First-principles data

Q: What does LAK on r2SCAN geometries give for an O atom (bonded to 1 In and 2 Ga at 1.84 to 2.18 Å) in amorphous InGaZnO4 (cooled at 3 K/ps) (defect-free, quenched sample 3) (remark: such values missed their lab check; a learned potential made the glass)?
A: The C_Q (e²qQ/h) of ¹⁷O is 5.15 MHz.